| Compound | Space group | Functional | Remark | ΔH<sub>mix</sub> relative to Cu<sub>3</sub>As (Pm-3m) and Au<sub>3</sub>As (Pm-3m) [meV atom⁻¹] |
|---|---|---|---|---|
| Cu5AuAs2 | I4/mmm | DFT (PBEsol) | doubtful: the cell and its end members may not have kept one structure | -4.740 |